DFT results

H-capped GaP(001)-2×2, reaction GaCH3(g) + H* → GaH(CH3)* (insertion in a surface bond) at a surface P atom, one H atom per surface dimer, 1.18 nm² supercell by transition-state theory on rev-vdW-DF2//r2SCAN+rVV10 (remark: not checked against measurements) → log10 of the rate in s⁻¹ per unoccupied site for gas-phase reactant at 1 Torr crossing the barrier at 400 °C 3.7, log10 of the rate in s⁻¹ per unoccupied site for gas-phase reactant at 1 Torr crossing the barrier at 550 °C 3.5, log10 of the rate in s⁻¹ per unoccupied site for gas-phase reactant at 1 Torr crossing the barrier at 700 °C 3.4, log k (base 10, s⁻¹) referenced to the adsorbed state, T = 400 °C 9.3, log k (base 10, s⁻¹) referenced to the adsorbed state, T = 550 °C 9.9, log k (base 10, s⁻¹) referenced to the adsorbed state, T = 700 °C 10.4
otherwise H-covered Ge(001)-2×1, reaction SiH2Cl2(g) → SiH2Cl* + Cl* (dissociative adsorption; SiH2Cl goes to the Ge atom and Cl to the Sn atom) at the two atoms of one dimer (bare Ge and bare Sn), 2.56 nm² cell by transition-state theory on r2SCAN+rVV10 (remark: this method missed its lab check on barriers; a barrierless path may exist) → log10 of the rate in s⁻¹ per unoccupied site for gas-phase reactant at 1 Torr crossing the barrier at 300 °C -0.2, log10 of the rate in s⁻¹ per unoccupied site for gas-phase reactant at 1 Torr crossing the barrier at 400 °C 0.0, log10 of the rate in s⁻¹ per unoccupied site for gas-phase reactant at 1 Torr crossing the barrier at 500 °C 0.2, log k (base 10, s⁻¹) referenced to the adsorbed state, T = 300 °C 7.4, log k (base 10, s⁻¹) referenced to the adsorbed state, T = 400 °C 8.1, log k (base 10, s⁻¹) referenced to the adsorbed state, T = 500 °C 8.6
OH-terminated SiO2(101) (α-cristobalite, single silanols, 4.9 OH nm⁻²), etch step (*O)3Ge(OH) + HF(g) → (*O)3GeF + H2O(g) (HF replacing OH; Ge in place of the reacting Si atom), simulation box with 1.63 nm² in-plane area by transition-state theory on HSE06-D3(BJ)//r2SCAN+rVV10 with a CCSD(T) cluster correction (remark: r2SCAN+rVV10 missed its lab check on barriers) → log10 of the forward rate per vacant site (s⁻¹) from the gas at a reactant partial pressure of 1 Torr and 25 °C -6.9, log10 of the forward rate per vacant site (s⁻¹) from the gas at a reactant partial pressure of 1 Torr and 250 °C -3.0, log10 of the forward rate per vacant site (s⁻¹) from the gas at a reactant partial pressure of 1 Torr and 600 °C -0.9, decadic logarithm of the barrier-crossing rate constant in s⁻¹ from the adsorbed state at 25 °C -5.5, decadic logarithm of the barrier-crossing rate constant in s⁻¹ from the adsorbed state at 250 °C 2.2, decadic logarithm of the barrier-crossing rate constant in s⁻¹ from the adsorbed state at 600 °C 6.3
Cl-covered Si(001)-2×1, reaction SiCl2(g) + Cl* → SiCl3* (insertion in a surface bond) at a surface Si atom, 2.36 nm² cell by transition-state theory on ωB97M-V//r2SCAN+rVV10 (remark: not checked against measurements) → log10 of the rate in s⁻¹ per unoccupied site for gas-phase reactant at 1 Torr crossing the barrier at 400 °C -1.1, log10 of the rate in s⁻¹ per unoccupied site for gas-phase reactant at 1 Torr crossing the barrier at 600 °C -0.6, log10 of the rate in s⁻¹ per unoccupied site for gas-phase reactant at 1 Torr crossing the barrier at 800 °C -0.1, log10 of the rate in s⁻¹ per unoccupied site for gas-phase reactant at 1 Torr crossing the barrier at 1000 °C 0.2, log k (base 10, s⁻¹) referenced to the adsorbed state, T = 400 °C 7.5, log k (base 10, s⁻¹) referenced to the adsorbed state, T = 600 °C 8.4
pristine GaAs(001) c(4×4)β, reaction SiH4(g) → SiH3* + H* (dissociative adsorption) at the two atoms of one dimer (bare As and bare As), dimer at the centre of its block, simulation cell of 1.28 nm² by transition-state theory on rev-vdW-DF2//r2SCAN+rVV10 (remark: r2SCAN+rVV10 missed its lab check on barriers) → log10 of the rate in s⁻¹ per unoccupied site for gas-phase reactant at 1 Torr crossing the barrier at 400 °C -7.4, log10 of the rate in s⁻¹ per unoccupied site for gas-phase reactant at 1 Torr crossing the barrier at 550 °C -5.4, log10 of the rate in s⁻¹ per unoccupied site for gas-phase reactant at 1 Torr crossing the barrier at 700 °C -4.0, log k (base 10, s⁻¹) referenced to the adsorbed state, T = 400 °C 0.0
Al-adatom (2 × 2) structure of the clean AlN(0001) surface, reaction H2(g) → H* + H* (dissociative adsorption; H goes to the Al rest atom and H to the Al adatom) at an adatom and the nearest rest atom (bare Al and bare Al), simulation box cross-sectional area: 1.00 nm2 by transition-state theory on rev-vdW-DF2//r2SCAN+rVV10 (remark: r2SCAN+rVV10 missed its lab check on barriers) → log10 of the gas-surface reaction rate per available site (s⁻¹) at a reactant partial pressure of 1 Torr and 1100 °C 4.3, log10 of the gas-surface reaction rate per available site (s⁻¹) at a reactant partial pressure of 1 Torr and 1350 °C 4.3, log10 of the gas-surface reaction rate per available site (s⁻¹) at a reactant partial pressure of 1 Torr and 1600 °C 4.3
hydrogen-passivated silicon (001) surface with 2×1 periodicity, reaction SiH3(g) + H* → SiH4(g) (abstraction by a radical) at a surface Ge atom next to Ge, slab model with a 2.36 nm² lateral cell by transition-state theory on r2SCAN+rVV10 (remark: this method missed its lab check on barriers) → log10 of the rate in s⁻¹ per unoccupied site for gas-phase reactant at 1 Torr crossing the barrier at 400 °C 3.6, log10 of the rate in s⁻¹ per unoccupied site for gas-phase reactant at 1 Torr crossing the barrier at 600 °C 3.7, log10 of the rate in s⁻¹ per unoccupied site for gas-phase reactant at 1 Torr crossing the barrier at 800 °C 3.8, log10 of the rate in s⁻¹ per unoccupied site for gas-phase reactant at 1 Torr crossing the barrier at 1000 °C 3.9
clean Si(001)-2x1, reaction AsH3(g) → AsH2* + H* (dissociative adsorption; AsH2 goes to the Si atom and H to the C atom) at the two atoms of one dimer (bare Si and bare C), slab model with a 2.36 nm² lateral cell by transition-state theory on HSE06-D3(BJ)//r2SCAN+rVV10 (remark: r2SCAN+rVV10 missed its lab check on barriers) → log10 of the rate in s⁻¹ per unoccupied site for gas-phase reactant at 1 Torr crossing the barrier at 400 °C 4.3, log10 of the rate in s⁻¹ per unoccupied site for gas-phase reactant at 1 Torr crossing the barrier at 600 °C 4.0, log10 of the rate in s⁻¹ per unoccupied site for gas-phase reactant at 1 Torr crossing the barrier at 800 °C 3.8, log10 of the rate in s⁻¹ per unoccupied site for gas-phase reactant at 1 Torr crossing the barrier at 1000 °C 3.7, log k (base 10, s⁻¹) referenced to the adsorbed state, T = 400 °C 8.1, log k (base 10, s⁻¹) referenced to the adsorbed state, T = 600 °C 9.1